Simulation summary

crystal, space group, system, theory, remark, result
CaScS2, R-3m, -, SCAN, -, V/N 20.0 Å³/atom
trigonal zirconium nickel gallium antimonide Zr₂Ni₄GaSb, "P-3m1, trigonal", under uniaxial strain of +1% in the [1-100] direction, r2SCAN+rVV10, -, density of states within about 0.2 eV of the Fermi energy 0.509 states/eV per atom
tetragonal Ta₈Ru₃In intermetallic, "P4/mmm, tetragonal", -, BEEF-vdW, -, V/N 17.6 Å³/atom
rhombohedral Fe₄CoAl₂ intermetallic, "R-3m, rhombohedral", -, r²SCAN, -, total magnetic moment per atom 1.42 μB/atom
La2AlSi, Amm2, -, GGA-PBEsol, -, density of states within about 0.2 eV of the Fermi energy 0.750 states/eV per atom
monoclinic C₃S₂Ti₆, "C2/m, monoclinic", "biaxial ε_∥ = +1%, (100) plane", HSEsol, -, calculated bandgap 0.00 eV
rhombohedral Mo₆Al₇ intermetallic, "R-3m, rhombohedral", under uniaxial strain of +1% in the [0001] direction, DFT-LDA, -, density of states within about 0.4 eV of the Fermi energy 0.583 states/eV per atom
trigonal AsGa₂In₄P₅, "P3m1, trigonal", -, r²SCAN, -, E_f -0.37 eV per atom
tetragonal Pt₇Co intermetallic, "I4/mmm, tetragonal", -, GGA-PBEsol, not the ground state, mass per unit volume 20.27 g/cm3; nearest-neighbor distance averaged over all atoms 2.742 angstrom; a-axis lattice constant 5.487 angstrom; unit cell dimension c 7.753 angstrom; average distance from the Pt site to its 12 nearest neighbors 2.743 angstrom
monoclinic titanium platinum telluride Ti₂PtTe₆, "C2/m, monoclinic", at 6 GPa, OFR2, -, density of states within about 0.2 eV of the Fermi energy 0.548 states/eV per atom
monoclinic Ca₃GeSiSr, "Cm, monoclinic", -, r²SCAN, -, mass per unit volume 2.928 g/cm3; nearest-neighbor distance averaged over all atoms 3.059 angstrom; a-axis lattice constant 15.80 angstrom; lattice parameter b 9.777 angstrom; unit cell dimension c 12.02 angstrom; lattice parameter β (conventional cell) 131.1 degrees
tetragonal RhNiCu₃Al₅ intermetallic, "P4mm, tetragonal", "biaxial ε_∥ = +2%, (100) plane", WC, -, density of states within about 0.2 eV of the Fermi energy 0.307 states/eV per atom